r²SCAN+U+rVV10 gives the (100) face of VF₄ (P2₁/c) (F termination above F and V) a shift of the outer F atoms toward the vacuum, relative to the slab midplane of 0.01 Å.
DFT-r2SCAN predicts that the (101) surface of YAg2 (I4/mmm) (ending in half a plane of Ag over Y and, on the other side, ending in half a plane of Ag over Ag) has a surface energy averaged over both terminations of 1.37 J/m2 and a mean direction-averaged surface stress (tensile positive) of 0.8 N/m.
DFT-r2SCAN predicts that neutral v_In in InCo₂Sm (Pmma) (In-rich) has an E_form of 1.62 eV.
r²SCAN+rVV10 with HSE06 band edges predicts that Ba_Rb in Mg₅Rb₂As₄ (Cmcm) has a (0/+) charge transition level above the VBM of 2.09 eV and a (0/+) charge transition level below the CBM of 0.02 eV.
r²SCAN+rVV10 with HSE06 band edges predicts that Sb_Sn in SnAg₂TeS₂ (Imm2) (in the growth that favours it most) has a defect formation energy at mid-gap of 0.59 eV.
DFT-r2SCAN predicts that a dilute Te solute in Ti₂ScN₃ (Immm) (remark: it replaces Ti) has an E_sol at the solubility limit of 6.51 eV and a change in volume on solute incorporation of 10.0 Å³ per solute atom.
DFT-r2SCAN predicts that the (101) surface of Y3Ir2 (I4/mcm) (ending in Y2Ir over Y) has an E_vac − EF of 2.92 eV.
r²SCAN+U predicts that the (0001) face of MoInO₄ (P3̄m1) (half a layer of In termination above O, from the bulk band edges) has an IP of 7.17 eV.
DFT-HSE06 gives N_O in C₇H₇LiO₄ (P2₁/c) (site 4e at 0.24 0.05 0.25) a (0/+) charge transition level above the VBM of 0.58 eV, a (0/+) charge transition level below the CBM of 3.69 eV, a (-/0) charge transition level above the VBM of 2.16 eV and a (-/0) charge transition level below the CBM of 2.11 eV.
r²SCAN+rVV10 with HSE06 band edges predicts that Tl vacancy in TlBiS2 (R-3m) (in the growth that favours it most) has a formation energy at the VBM for charge state +1 of 1.30 eV, a formation energy at the VBM for charge state 0 of 0.53 eV and a formation energy at the VBM for charge state -1 of 0.53 eV.
DFT-r2SCAN gives a dilute Sb solute in orthorhombic SnAg₃ (remark: it replaces Sn; with a chemical potential of 0.0 eV for the replaced atom) a solution energy relative to the elemental solute of 0.10 eV.
r²SCAN+rVV10 predicts that the (100) surface of Ba3Cd2As4 (C2/m) (ending in As over Cd) has an E_vac − EF of 4.37 eV.
r²SCAN+rVV10 with HSE06 band edges predicts that Sr on Ag's site in AgCd2InS4 (I-42m) has a (0/+) charge transition level above the VBM of 1.74 eV and a (0/+) charge transition level below the CBM of 0.02 eV.
DFT-HSE06 gives Na on Sn's site next to interstitial H in alpha-SnO (P4/nmm) a pairing energy ((Na_Sn-Hᵢ)× from Na_Sn′ + Hᵢ•, energy cost of separating the pair) of 0.57 eV.
DFT-r2SCAN predicts that MnAg₆F₁₂ (R3̄) has a volume of 14.5 A^3/atom.
r²SCAN with HSE06 band edges predicts that Si_Al in Al₃CuP₂Se₂ (P4̄m2) (site 1d at 0 0 0.5, in the growth that favours it most) (remark: further charges may be stable) has a defect formation energy at mid-gap of 0.75 eV.
r²SCAN with HSE06 band edges predicts that Fe_Mg in CdMgSi₂As₄ (I4̄) has an emission linewidth at 300 K for hole capture by the -1 charge state of 0.19 eV.
r²SCAN+rVV10 gives the (101̄) face of SnSr₂SbAs (P2₁/m) (As termination above Sr, from the bulk band edges) an IP of 3.65 eV.
r²SCAN+rVV10 with HSE06 band edges gives Li_Mg in ordered Mg₀.₇₅Hg₀.₂₅Te (P4̄3m) a number of unpaired electrons in the +1 charge state of 0.00, a number of unpaired electrons in the 0 charge state of 1 and a number of unpaired electrons in the -1 charge state of 0.00.
DFT-r2SCAN gives the (100) face of RuLaSi₂ (P2₁/m) (La termination above Si) a shift of the outer La atoms toward the vacuum, relative to the slab midplane of -0.25 Å.
r²SCAN with HSE06 band edges predicts that Fe on Ca's site in Sr2CaO3 (P-3m1) has a (-/0) charge transition level above the VBM of 4.21 eV and a (-/0) charge transition level below the CBM of 0.66 eV.
r²SCAN with HSE06 band edges predicts that Nb_Zr in NZP-type RbZr₂P₃O₁₂ has a number of unpaired electrons in the +1 charge state of 0.00, a number of unpaired electrons in the 0 charge state of 1, a number of unpaired electrons in the -1 charge state of 2 and a number of unpaired electrons in the -2 charge state of 3.
r²SCAN+rVV10 gives BaSr2Pt (Cmcm) a calculated E_gap of 0.00 eV.
DFT-r2SCAN gives the (111) face of Al₂Nb₃C (P4₁32) (Al termination above Nb₃C and, on the other side, 3 Al termination above 3 Nb) a surface energy averaged over both terminations of 2.49 J/m2 and a mean direction-averaged surface stress (tensile positive) of 1.5 N/m.